Q: What does r2SCAN meta-GGA give for the (100) BaCaZnP₂ surface (space group Cmc2₁) (slab thickness = 4.2 Å)?
A: The ionization potential (IP) is 2.60 eV.